First-principles data

r2SCAN molecular dynamics run on initially clean Al(110) with 4.4 Br atoms added per nm², recoil ejection of AlBr from the surface, kick along the outward normal to the group AlBr as a whole with ligands that it shared with its neighbours, which has 7 Al-Al and 1 Br-Al bonds to the surface and whose Al lies 2.40 Å below the highest atom, 0.90 nm² cell at 0 K (remark: not checked against measurements) finished: estimated outward translational kinetic energy of emitted AlBr far from the surface, given a recoil of 2.917 eV = 0.08 eV, estimated outward translational kinetic energy of emitted AlBr far from the surface, given a recoil of 3.263 eV = 0.36 eV, estimated outward translational kinetic energy of emitted AlBr far from the surface, given a recoil of 4.011 eV = 1.00 eV